Simulation summary

Q: What does DFT-r2SCAN give for the (11-20) surface of Zr4CN3 [P-3m1] (4.8 Å film)?
A: The surface energy is 2.72 J m-2.